Calculated properties

| compound | system | theory | remark | result |
|---|---|---|---|---|
| CoCl₂ + SiHCl₃ → Co(SiCl₃)Cl + HCl (silylation, gas phase) | - | ωB97X-D3(BJ) | a ground state's spin is unsure | Co-Si bond length in the first product (bond formed by the reaction) 2.38 Å; Mayer bond order of the new Co-Si bond in the first product 0.93; Co Hirshfeld charge (first product) 0.47 e |
| gaseous Co(SiH3)(CO)3⁻ | doublet, rearranged, anion of: tricarbonyl(silyl)cobalt | ωB97X-D3(BJ) | - | Co–Si separation 2.269 Å; closest Co-C distance 1.766 Å |